B6N3As2P in Cm by GFN1-xTB (tight binding) (remark: doubtful: the cell and its end members may not have kept one structure) -> excess enthalpy over a mechanical mixture of Cm B2NP and Cm B2NAs 8.366 meV per atom